r²SCAN+D3(BJ) run on trigonal SnGeSi (P3m1), neutral oxygen interstitial, 24-atom host supercell, chemical potentials taken from the elemental phases finished: energy of formation = -2.11 eV
MACE-MPA-0 (machine-learned potential) run on hexagonal ZrTaNb2N4 (P-6m2), neutral zirconium vacancy, 32-atom host supercell, chemical potentials taken from the elemental phases finished: energy of formation = 2.14 eV
PBE run on tetragonal Ge5SiN8 (I-4), neutral germanium vacancy (site 2 of 2), 28-atom host supercell, chemical potentials taken from the elemental phases (remark: doubtful: it includes the strain energy of another functional's geometry) finished: energy of formation = 7.25 eV
PET-OMat-S (machine-learned potential) run on rhombohedral Ti2CN (R-3m), neutral nitrogen on the carbon site, 28-atom supercell under +1.5% (0001) biaxial strain ({111} of the parent cubic lattice), pure-element chemical potentials finished: energy of formation = -1.75 eV